DFT results

SevenNet-l3i5 (machine-learned potential) gives SrAu2AgAl2 (space group P-3m1) a volume of 22 Å³ per atom.
PBEsol+D4 gives AuLiCuPSe4 (space group I-4) a volume of 21 Å³ per atom.
DFT-r2SCAN gives Sn2GeSTe2 (space group P3m1) a volume of 29 Å³ per atom.
DFT-HSE06 gives SrCaZnTe3 (space group Cmcm) a volume of 32 Å³ per atom.